Calculated properties

1. Cd-doped rock-salt MgO (8 Cd replacing Mg in 16 formula units), single quasirandom supercell with P1 symmetry at zero stress: r2SCAN+rVV10 (remark: not checked against measurements) relative contribution of O orbitals to the VB edge 0.72, relative contribution of Cd orbitals to the VB edge 0.28, fractional contribution of cadmium to the conduction band edge 0.47, fractional contribution of oxygen to the conduction band edge 0.43, fractional contribution of magnesium to the conduction band edge 0.10
2. anatase TiO$_{2}$ supercell of 12 formula units with 4 Mg and 8 Sb substituting for Ti, space group Cm, lowest-energy configuration sampled, fully relaxed at zero pressure: r2SCAN+rVV10 (remark: not checked against measurements) relative contribution of O orbitals to the VB edge 0.97, fractional contribution of oxygen to the conduction band edge 0.50, fractional contribution of antimony to the conduction band edge 0.47
3. Nb-substituted perovskite KTaO$_{3}$ (4 Nb on Ta sites per 8 formula units), single special quasi-random cell, stress-free bulk, Cc: r2SCAN+rVV10 (remark: not checked against measurements) relative contribution of O orbitals to the VB edge 1, fractional contribution of niobium to the conduction band edge 0.57, fractional contribution of tantalum to the conduction band edge 0.32, fractional contribution of oxygen to the conduction band edge 0.10
4. SrHfO$_{3}$ (perovskite, 8 f.u.) with 1 La-for-Sr and 1 Li-for-Sr substitutions, lowest in energy of the configurations tested, no applied stress, space group Pm: r2SCAN+rVV10 (remark: not checked against measurements) relative contribution of O orbitals to the VB edge 0.94, fractional contribution of hafnium to the conduction band edge 0.80, fractional contribution of strontium to the conduction band edge 0.11, fractional contribution of oxygen to the conduction band edge 0.06
5. SrHfO$_{3}$ (perovskite, 8 f.u.) with In-for-Hf substitution (×2) and O vacancy (×1), lowest in energy of the configurations tested, no applied stress, space group Pm: r2SCAN+rVV10 (remark: not checked against measurements) relative contribution of O orbitals to the VB edge 0.88, relative contribution of In orbitals to the VB edge 0.08, fractional contribution of oxygen to the conduction band edge 0.37, fractional contribution of indium to the conduction band edge 0.33, fractional contribution of hafnium to the conduction band edge 0.19, fractional contribution of strontium to the conduction band edge 0.12
6. perovskite BaTiO$_{3}$ with 1 substitutional Y_Ti and 1 interstitial H in 8 formula units, lowest-energy configuration found, zero stress, space group P1: r2SCAN+rVV10 (remark: not checked against measurements) relative contribution of O orbitals to the VB edge 0.99, fractional contribution of titanium to the conduction band edge 0.89, fractional contribution of oxygen to the conduction band edge 0.10
7. perovskite (SrZrO$_{3}$)_8 cell with La occupying 2 of the Sr positions and 1 more left vacant, lowest in energy of the configurations tested, no applied stress, space group Pm: r2SCAN+rVV10 (remark: not checked against measurements) relative contribution of O orbitals to the VB edge 0.96, fractional contribution of zirconium to the conduction band edge 0.79, fractional contribution of lanthanum to the conduction band edge 0.07, fractional contribution of oxygen to the conduction band edge 0.07, fractional contribution of strontium to the conduction band edge 0.06
8. anatase-type TiO$_{2}$ doped with 1 Ti-site Gd and 1 O-site F per 16 formula units, lowest in energy of the configurations tested, no applied stress, space group Pm: r2SCAN+rVV10 (remark: not checked against measurements; functionals give different space groups; 4f levels left out) relative contribution of O orbitals to the VB edge 0.96, fractional contribution of titanium to the conduction band edge 0.97